First-principles data

Q: What does HSE06 on r²SCAN geometries give for an O atom (bonded to 3 In and 1 Ga; 3.15 Å from the defect) at an O vacancy holding two H (charge +2; as one H on metal and a hydroxyl; the missing O was bonded to 2 In and 1 Zn; nearest metals In at 2.1 Å, In at 2.1 Å, Zn at 2.6 Å, Zn at 3.6 Å and Zn at 3.6 Å) in reduced-density amorphous InGaZnO4 (ρ = 5.53 g cm⁻³) (remark: such values missed their lab check; a learned potential made the glass)?
A: The ¹⁷O quadrupole coupling constant (C_Q) is -2.49 MHz.

Task: estimate the LAK on r²SCAN geometries result for an O atom (neighbours In at 2.14 Å (which has 5 O), In at 2.17 Å (5 O), In at 2.22 Å (5 O), In at 2.31 Å (6 O); 2.76 Å from the defect) at an O vacancy holding one H (charge +1; as H on metal; the missing O was bonded to 2 In and 1 Ga; nearest metals Ga at 2.0 Å, In at 2.4 Å, In at 2.7 Å, In at 3.1 Å and In at 3.3 Å) in amorphous phase of In-Ga-Zn-O with 10:1:1 cation stoichiometry (remark: such values missed their lab check; a learned potential made the glass; the sign means little, as η is near 1).
Answer: ¹⁷O quadrupole coupling constant (C_Q) 2.46 MHz and η (EFG) 0.90

Q: What does LAK on r²SCAN geometries give for an O atom (bonded to 1 In, 1 Ga and 1 Zn at 1.85 to 2.08 Å) (the higher in coupling of 2 such) in amorphous phase of In-Ga-Zn-O with 3:1:2 cation stoichiometry (defect-free, quenched sample 6) (remark: such values missed their lab check; a learned potential made the glass)?
A: The ¹⁷O quadrupole coupling constant (C_Q) is 4.78 MHz.